{"compound": "NiGa2Te4", "space_group": "P-42m", "method": "PBE", "mean atomic volume [Å³/atom]": 29.6}
{"compound": "Sc3InAl2N6", "space_group": "Cm", "system": "-0.75% (001) biaxial strain", "method": "SevenNet-l3i5 (machine-learned potential)", "mean atomic volume [Å³/atom]": 10.7}
{"compound": "ordered Ca0.5Sr0.5O", "space_group": "P4/mmm", "method": "SCAN", "mean atomic volume [Å³/atom]": 17.4}
{"compound": "CoNi4Si10", "space_group": "Immm", "method": "PBE", "mean atomic volume [Å³/atom]": 13.2}
{"compound": "BiGaO2Te", "space_group": "I4mm", "method": "PBE", "mean atomic volume [Å³/atom]": 18.3}
{"compound": "InAlO3", "space_group": "Cm", "method": "r²SCAN", "mean atomic volume [Å³/atom]": 11.1}
{"compound": "SiGe5", "space_group": "I-4m2", "system": "under 3 GPa", "method": "PBEsol", "mean atomic volume [Å³/atom]": 21.6}
{"compound": "K2NaBiF6", "space_group": "P4/mmm", "system": "at 6 GPa", "method": "PET-OMAD-S (machine-learned potential)", "mean atomic volume [Å³/atom]": 16.5}